{"compound": "amorphous Si3N4 with 4.3×10¹⁴ cm⁻² NH2 and 4.3×10¹⁴ cm⁻² NH", "system": "tetrakis(dimethylamido)hafnium adsorbed on a full inhibitor layer of 2,2,6,6-tetramethyl-3,5-heptanedione (enol) (bound by Hthd + NH2* → C11H19O2* + NH3; 1.7 per nm²), less one molecule per cell,, 1.16 nm² cell, gas at 10 Pa", "method": "transition-state theory on r2SCAN+rVV10", "remark": "not checked against measurements; one patch of a glass that a learned potential made; the reference layer relaxed to a lower form; the slab has a lower form; with estimated vibrations", "log10 θ_mol,eq (fractional, non-reactive) at 250 °C": -6.0}
{"compound": "amorphous HfO2 with 6.7×10¹⁴ OH/cm²", "system": "ethanol adsorbed, 1.19 nm² cell, gas at 10 Pa", "method": "transition-state theory on r2SCAN+rVV10", "remark": "not checked against measurements; one patch of a glass that a learned potential made", "log10 θ_mol,eq (fractional, non-reactive) at 250 °C": -2.4}
{"compound": "amorphous Al2O3 with 7.2×10¹⁴ OH/cm²", "system": "tetrakis(dimethylamido)molybdenum adsorbed, 1.11 nm² cell, gas at 10 Pa", "method": "transition-state theory on HSE06-D3(BJ)//r2SCAN+rVV10", "remark": "not checked against measurements; a lower, reacted state exists; a structure isn't fully relaxed; one patch of a glass that a learned potential made; the slab has a lower form", "log10 θ_mol,eq (fractional, non-reactive) at 250 °C": -5.8}
{"compound": "bare (110) face of tungsten", "system": "(2,4-dimethylpentadienyl)(ethylcyclopentadienyl)ruthenium adsorbed, 1.13 nm² cell, gas at 10 Pa", "method": "transition-state theory on rev-vdW-DF2//r2SCAN+rVV10", "remark": "this method missed its lab check on desorption; crowded by its periodic images; the adsorbed molecule has a nearly broken bond", "log10 θ_mol,eq (fractional, non-reactive) at 250 °C": 0.0}
{"compound": "bare (0001) face of ruthenium", "system": "(benzene)(1,3-cyclohexadiene)ruthenium adsorbed on a full inhibitor layer of acetic acid (bound by AcOH → C2H3O2* + ½ H2; 7.6 per nm²), less one molecule per cell,, 1.57 nm² cell, gas at 10 Pa", "method": "transition-state theory on optB88-vdW//r2SCAN+rVV10", "remark": "not checked against measurements; with estimated vibrations", "log10 θ_mol,eq (fractional, non-reactive) at 250 °C": -8.4}
{"compound": "H/Si(100)-(2×1) at one H per dimer atom", "system": "PH3 adsorbed, 1.18 nm² cell, gas at 10 Pa", "method": "transition-state theory on HSE06-D3(BJ)//r2SCAN+rVV10", "remark": "not checked against measurements", "log10 θ_mol,eq (fractional, non-reactive) at 250 °C": -7.8}
{"compound": "bare (111) face of copper", "system": "bis(ethylcyclopentadienyl)ruthenium adsorbed on a full inhibitor layer of pivalic acid (bound by tBuCOOH → C5H9O2* + ½ H2; 3.4 per nm²), 1.48 nm² cell, gas at 10 Pa", "method": "transition-state theory on r2SCAN+rVV10", "remark": "not checked against measurements; with estimated vibrations", "log10 θ_mol,eq (fractional, non-reactive) at 250 °C": -9.9}
{"compound": "methylated amorphous SiO2 with 2.8 × 10¹⁴ Si-CH3/cm² and 1.4 × 10¹⁴ OH/cm² (SiOCH model)", "system": "tricarbonyl(trimethylenemethane)ruthenium adsorbed on a full inhibitor layer of methanesulfonic acid (bound by MeSO3H + OH* → CH3SO3* + H2O; 0.7 per nm²), 1.45 nm² cell, gas at 10 Pa", "method": "transition-state theory on rev-vdW-DF2//r2SCAN+rVV10", "remark": "not checked against measurements; one patch of a glass that a learned potential made; the slab may have a lower form; with estimated vibrations", "log10 θ_mol,eq (fractional, non-reactive) at 250 °C": -10.5}
{"compound": "bare Co(0001)", "system": "bis(cyclopentadienyl)cobalt adsorbed on a full inhibitor layer of (dimethylamino)trimethylsilane (bound by SiMe3(NMe2) → SiC5H14N* + ½ H2; 2.0 per nm²), 1.47 nm² cell, gas at 10 Pa", "method": "transition-state theory on r2SCAN+rVV10", "remark": "not checked against measurements; with estimated vibrations", "log10 θ_mol,eq (fractional, non-reactive) at 250 °C": -6.5}
{"compound": "bare Mo(110)", "system": "Mo(C6H6)2 adsorbed on a full inhibitor layer of acetylacetone (enol) (bound by Hacac → C5H7O2* + ½ H2; 3.3 per nm²), less one molecule per cell,, 1.54 nm² cell, gas at 10 Pa", "method": "transition-state theory on rev-vdW-DF2//r2SCAN+rVV10", "remark": "not checked against measurements; a structure isn't fully relaxed; with estimated vibrations", "log10 θ_mol,eq (fractional, non-reactive) at 250 °C": -6.8}
{"compound": "amorphous Ta2O5 with 4.7×10¹⁴ OH/cm²", "system": "(cyclopentadienyl)tris(dimethylamido)hafnium adsorbed, 1.27 nm² cell, gas at 10 Pa", "method": "transition-state theory on ωB97M-V//r2SCAN+rVV10", "remark": "not checked against measurements; one patch of a glass that a learned potential made; the slab has a lower form", "log10 θ_mol,eq (fractional, non-reactive) at 250 °C": 0.0}
{"compound": "(3 NH2 + 1 NH3) per 4 top Al atoms on AlN(0001)", "system": "tetrakis(dimethylamido)hafnium adsorbed, 1.00 nm² cell, gas at 10 Pa", "method": "transition-state theory on HSE06-D3(BJ)//r2SCAN+rVV10", "remark": "not checked against measurements; the polar slab has an unscreened field", "log10 θ_mol,eq (fractional, non-reactive) at 250 °C": -9.1}
{"compound": "disordered RuO2/Ru(0001) with 3.8 OH nm⁻², a stand-in for ruthenium's native oxide", "system": "MoCl5 adsorbed on a full inhibitor layer of (dimethylamino)trimethylsilane (bound by SiMe3(NMe2) + H* → SiC3H9* + C2H7N; 2.5 per nm²), 1.57 nm² cell, gas at 10 Pa", "method": "transition-state theory on optB88-vdW//r2SCAN+rVV10", "remark": "not checked against measurements; its electronic state is in doubt; one patch of a glass that a learned potential made; with estimated vibrations", "log10 θ_mol,eq (fractional, non-reactive) at 400 °C": -7.7}
{"compound": "bare TiN(100)", "system": "dicarbonyl(methylcyclopentadienyl)(nitrosyl)molybdenum adsorbed on a full inhibitor layer of bis(dimethylamino)dimethylsilane (bound by SiMe2(NMe2)2 → SiC4H12N* + C2H6N*; 1.1 per nm²), less one molecule per cell,, 1.78 nm² cell, gas at 10 Pa", "method": "transition-state theory on optB88-vdW//r2SCAN+rVV10", "remark": "not checked against measurements; its electronic state is in doubt; with estimated vibrations", "log10 θ_mol,eq (fractional, non-reactive) at 250 °C": 0.0}
{"compound": "amorphous MoO3 with 4.1 × 10¹⁴ OH/cm² (model of Mo native oxide)", "system": "(cyclopentadienyl)trimethoxohafnium adsorbed, 1.46 nm² cell, gas at 10 Pa", "method": "transition-state theory on r2SCAN+rVV10", "remark": "not checked against measurements; includes a rearrangement of the surface; one patch of a glass that a learned potential made", "log10 θ_mol,eq (fractional, non-reactive) at 250 °C": -0.2}
{"compound": "hydroxylated monoclinic ZrO2(-111), with 4.5 bridging OH per nm², carrying the product of MoCl5 → MoCl4* + Cl*", "system": "H2 adsorbed, 1.33 nm² cell, gas at 10 Pa", "method": "transition-state theory on optB88-vdW//r2SCAN+rVV10", "remark": "not checked against measurements; the precursor's own reaction is doubtful; the reference surface relaxed to a lower form", "log10 θ_mol,eq (fractional, non-reactive) at 250 °C": -7.8}